| Formula | System | Functional | Remark | Result |
|---|---|---|---|---|
| cleavage of the B–O bond in the borosilicate glass model cluster BF$_{2}$–OSi(OH)$_{3}$ by aqueous F⁻ | 3 additional explicit H₂O, etchant at 1 mol L⁻¹, associative reaction path | PBE0-D3(BJ)/SMD//B3LYP-D4 | this method missed its lab check; the vibrations don't confirm a saddle | Gibbs energy of the second transition state relative to the separated reactants (B-F forms, B-O breaks and H transfer, 25 °C) 19.0 kJ/mol |
| gas-phase ligand exchange Rh(Me-amd)(CO)2 + AlCl3 → RhCl(CO)2 + Al(Me-amd)Cl2 | Me-amd: N,N'-dimethylacetamidinate | ωB97M-V//ωB97X-D3(BJ) | - | Eckart transmission coefficient for the highest-energy transition state at 100 °C 1; Eckart transmission coefficient for the highest-energy transition state at 200 °C 1; Eckart transmission coefficient for the highest-energy transition state at 300 °C 1; Eckart transmission coefficient for the highest-energy transition state at 400 °C 1 |